According to r²SCAN, the (201) face of Gd$_{2}$Au$_{2}$Sn (P4/mbm) (Au-terminated, with Gd beneath) has an electron work function of 3.48 eV.

According to r²SCAN, the (10-10) surface of Zr5CuBi3 (P63/mcm) (ending in Bi over Zr) has an electron work function of 4.01 eV.

According to r²SCAN, the (001) surface of CaAuSn (Imm2) (ending in Ca over 2 Sn) has an electron work function of 3.09 eV.

According to r²SCAN, the (101) surface of FeNi4 (I4/m) (ending in Ni over Ni, Ni and Ni) has an electron work function of 4.39 eV. Experiment gives FeNi4 (Fm-3m) a work function of 5 eV.

According to r²SCAN, the (11-20) surface of skutterudite Co2Ge3S3 (R-3) (ending in half a plane of S over Ge2S2) has an electron work function of 4.90 eV.

At the r²SCAN level, the (100) face of Ba$_{9}$In$_{4}$ (I4/m) (terminated by half a layer of Ba, with In beneath) shows an electron work function of 2.41 eV.

At the r²SCAN level, the (010) face of IrGe$_{2}$ (C2/m) (IrGe$_{2}$-terminated, with IrGe$_{2}$ beneath) shows an electron work function of 4.72 eV.

At the r²SCAN level, the (100) face of Hf$_{3}$Si$_{2}$ (P4/mbm) (terminated by half a layer of Hf, with Si beneath) shows an electron work function of 3.75 eV.

According to r²SCAN, the (100) face of Mn$_{2}$VGa (Fm$\bar{3}$m) (VGa-terminated, with 2 Mn beneath) has an electron work function of 3.69 eV.

At the r²SCAN level, the (111) face of MgTaCoIr (F$\bar{4}$3m) (Co-terminated, with Ta beneath) shows an electron work function of 4.49 eV.

According to r²SCAN, the (221) surface of cubic SrRuO3 (Pm-3m) (ending in RuO2 over SrO) has an electron work function of 4.81 eV. In the lab, SrRuO3 (perovskite, Pnma) shows a work function of 5.2 eV.

According to r²SCAN, the (110) face of GdV$_{2}$Al$_{20}$ (Fd$\bar{3}$m) (terminated by 5 Al, with 2 Al beneath) has an electron work function of 4.09 eV.